amorphous SiO_x (x = 1.5) in a supercell of composition Si44O66, reaction Si-Si + HF → Si-F + H-Si of one molecule with one Si-Si bond, at one 2.42 Å bond picked for a low transition state, with the attacked Si bonded to 2 O and 2 Si, and the leaving Si to 2 O and 2 Si at angles of 101°, 105° and 125° to the bond, at the transition state by r2SCAN+rVV10 (remark: the glass is a bond-switching model; other bonds change too) => net atomic charge on the attacked Si (Bader) 1.90 e, q_Bader(leaving Si) 1.86 e, AIM charge on the fluorine atom from the reactant molecule -0.73 e, transferred-H Bader charge -0.38 e